{"compound": "Bi2FeScO6", "space_group": "R3", "method": "PBE", "volume per atom [Å³ per atom]": 13.6}
{"compound": "La2BiAlO6", "space_group": "P4/mmm", "method": "MACE-MPA-0 (machine-learned potential)", "remark": "without LO-TO splitting", "highest phonon wavenumber at q = 0 (without LO–TO splitting) [cm^-1]": 768}
{"compound": "orthorhombic chromium niobate (CrNbO4)", "space_group": "Cmmm", "system": "under uniaxial strain of +1.5% in the [010] direction", "method": "PBE", "mean density of states in a window of roughly ±0.2 eV centred on EF [states/eV per atom]": 0.166, "degree of spin polarisation around EF [%]": 92.82, "largest single-site spin moment (m_max) [Bohr magnetons]": 2.327, "energy relative to the unstrained structure [meV/atom]": 2.412, "uniaxial stress (tension positive) [GPa]": 4.552}
{"compound": "h-boron nitride", "space_group": "P63/mmc", "measured": "C33 = 32 GPa (hexagonal), C44 = 6.2 GPa (hexagonal, Raman spectroscopy), Poisson's ratio = 0.23 (hexagonal)", "method": "LDA", "elastic tensor component C33 [GPa]": 29.63, "elastic tensor component C44 [GPa]": 4.33, "VRH Poisson's ratio": 0.221}